Simulation summary

Crystal  Case  Method  Remark  ¹¹⁵In isotropic hyperfine constant [MHz]  Axial hyperfine parameter b for indium-115 (with A∥ = a + 2b) [MHz]
c-In2O3  Cu dopant on an In site, charge 0, spin 1, on the In site with 6 O at a mean 2.18 Å, about S6 symmetry, nucleus: In with 6 O at 2.13 to 2.24 Å, 3.81 Å from the atom with the most spin, mean of 6 alike  PBEsol on HSE06 geometries  the isotropic part lacks core polarization  -5.93  1.58